formula	theory	calculated minimum vertical gap between the valence and conduction bands [eV]
NbRuSb half-Heusler	HSE06	2.32